DFT results

crystal & theory & transition-state Pt–C bond length for the bond being broken [Å] & modulus of the imaginary harmonic frequency of the transition structure on a rigid slab [1/cm] & Q$_{ads}$^TS (Bader, net) [e] & ZPE correction to E$_a$,fwd [eV] \\
\hline
reaction Pt(CH2)(CH3)2(Cp)* → Pt(CH3)2(Cp)* + CH2* on Si-terminated PtSi(011) (axes b < a < c) & rev-vdW-DF2 & 3.47 & 124 & -1.92 & -0.07 \\